First-principles data

Task: estimate the r2SCAN result for Ag3Se2 [C2/m].
Answer: average interband contribution to Im(ε) in the 800–2500 nm range 17

Task: estimate the r2SCAN result for MnCo4Zn2 [Cmmm].
Answer: average interband contribution to Im(ε) in the 800–2500 nm range 35

Task: estimate the r2SCAN result for NbMn₃Rh₄ [#123].
Answer: average interband contribution to Im(ε) in the 800–2500 nm range 39

Q: What does r2SCAN give for La3NiGa3Ge2 [P-62m]?
A: The average interband contribution to Im(ε) in the 800–2500 nm range is 25.

Task: estimate the r2SCAN result for SrCo₂B₂ [#139].
Answer: average interband contribution to Im(ε) in the 800–2500 nm range 17

Q: What does r2SCAN give for Ti₅Co₄Ag [#123]?
A: The average interband contribution to Im(ε) in the 800–2500 nm range is 28.

Task: estimate the r2SCAN result for Pt₃Zn [#139].
Answer: average interband contribution to Im(ε) in the 800–2500 nm range 62

Task: estimate the r2SCAN result for TiCrP [#189].
Answer: average interband contribution to Im(ε) in the 800–2500 nm range 31

Task: estimate the r2SCAN result for Y₂ScIr₂ [#12].
Answer: average interband contribution to Im(ε) in the 800–2500 nm range 36

Task: estimate the r2SCAN result for Ti₃Pd₂Al₂ [#166].
Answer: average interband contribution to Im(ε) in the 800–2500 nm range 38

Q: What does r2SCAN give for SrCrNiAs₂ [#119]?
A: The average interband contribution to Im(ε) in the 800–2500 nm range is 12.

Task: estimate the r2SCAN result for Rh₂IrPt [#123].
Answer: average interband contribution to Im(ε) in the 800–2500 nm range 96

Task: estimate the r2SCAN result for LaMnCuGe2 [I-4m2].
Answer: average interband contribution to Im(ε) in the 800–2500 nm range 22

Task: estimate the r2SCAN result for SrCaNi2In4 [Amm2].
Answer: average interband contribution to Im(ε) in the 800–2500 nm range 29

Task: estimate the r2SCAN result for Sr₃Pd₃Sb [#63].
Answer: average interband contribution to Im(ε) in the 800–2500 nm range 23

Q: What does r2SCAN give for Sc₂GeSe [#59]?
A: The average interband contribution to Im(ε) in the 800–2500 nm range is 17.

Q: What does r2SCAN+rVV10 give for Ba3Y3MgSe8 [R-3m]?
A: The average interband contribution to Im(ε) in the 800–2500 nm range is 0.38.

Q: What does r2SCAN+rVV10 give for Cs₃Sn₄Cl₁₂ [#229]?
A: The average interband contribution to Im(ε) in the 800–2500 nm range is 0.06.

Q: What does r2SCAN give for BaMg₂Si₂ [#11]?
A: The average interband contribution to Im(ε) in the 800–2500 nm range is 9.2.

Task: estimate the r2SCAN result for Ag₈Zn₂In [#12].
Answer: average interband contribution to Im(ε) in the 800–2500 nm range 28

Q: What does r2SCAN+rVV10 give for La₃TiSb₅ [#193]?
A: The average interband contribution to Im(ε) in the 800–2500 nm range is 21.

Task: estimate the r2SCAN result for Y₂CuAl [#123].
Answer: average interband contribution to Im(ε) in the 800–2500 nm range 22

Task: estimate the r2SCAN result for TmNiGe₂ [#63].
Answer: average interband contribution to Im(ε) in the 800–2500 nm range 29

Q: What does r2SCAN give for Mn₃ZnGa₂ [#123]?
A: The average interband contribution to Im(ε) in the 800–2500 nm range is 30.